Calculated properties

Ti2Nb4Co7 in R3m, Ta substituting for Ti (15-fold site), 1 in 8
functional: r2SCAN+rVV10
remark: doubtful: it includes the strain energy of another functional's geometry
substitution energy E_sub: 0.16 eV

monoclinic Au₂K₃P₂Rb in Pm, cesium-for-potassium substitution (CsK) (site 2 of 3), on 1 of 12 sublattice sites
functional: DFT (r2SCAN)
substitution energy E_sub: 0.11 eV

full-Heusler Co₂MnSi, ruthenium-for-manganese substitution (RuMn), on 1 of 8 sublattice sites
functional: hybrid DFT (HSE06)
remark: doubtful: it includes the strain energy of another functional's geometry
substitution energy E_sub: -0.23 eV

Si8CGe7 in Pmm2, Ga substituting for Si (site 4 of 6), 1 in 16
functional: DFT (PBEsol)
substitution energy E_sub: 0.54 eV